Calculated properties

crystal  system  method  remark  formation energy (charge 0) [eV]  formation energy (charge -1) [eV]
N_O point defect close to the interface of amorphous HfO<sub>2</sub> on amorphous InGaZn<sub>4</sub>O<sub>7</sub>  2.8 Å into the amorphous HfO2 from interface 2, at a site bonded to 3 Hf + 1 Zn, Fermi level at the VBM of amorphous InGaZn4O7, against N2 molecules and O2 molecules  HISS  one site in one model; not converged with the cell's size; not checked against measurements  5.40  7.65